{"compound": "cubic cadmium telluride", "system": "F substitutional on Te (F_Te), C2v-symmetric defect, net charge -1", "method": "RPBE at r2SCAN's lattice", "average F–Cd bond length (2 bonds of the defect F, 64-site supercell, single k-point) [angstrom]": 2.263}